Calculated properties

crystal	space group	functional	result
Au2O3	Fdd2, orthorhombic	DFT-r2SCAN	root-mean-square displacement of Au along one axis at 298 K 0.066 Å; root-mean-square displacement of O along one axis at 298 K 0.081 Å
Zr3Si	P42/n	DFT-r2SCAN	root-mean-square displacement of Zr along one axis at 298 K 0.075 Å; root-mean-square displacement of Si along one axis at 298 K 0.074 Å